Calculated properties

The reaction AlMe2* → AlMe* + Me* (further dissociation; following AlMe3 → AlMe2* + Me*; the grafted Al is bonded to two O of the surface) on clean anatase TiO2(101) surface (1.16 nm² cell) was studied in r²SCAN+rVV10, where its bond distance of the new C-Ti bond in the product state equals 2.08 Å.